Calculations on hexagonal 2H-MoTe₂ (P63/mmc) with Mo sites 3.12% occupied by Ta (4.1×10²⁰ dopants/cm³) (layered bulk crystal, periodic neutral dopants, pristine r2SCAN+rVV10 cell, no SOC) with r2SCAN on r2SCAN+rVV10 geometries (remark: not checked against measurements) yield a dopant scattering strength for holes 0.13 eV from the band edge at scattering vector 0.89 Å⁻¹, as rms matrix element times cell volume of 47 eV Å³.